tin silicide SnSi2 in Cm, lattice parameters set to GeSi2 values | DFT-PBEsol | mean nearest-neighbour (NN) spacing 2.312 angstrom | average Sn-site bond length (4 nearest neighbors) 2.474 angstrom
sodium bismuth iron oxide Na4BiFe3O8 in R-3m | PBE+U | magnetization M 0.31 μB/atom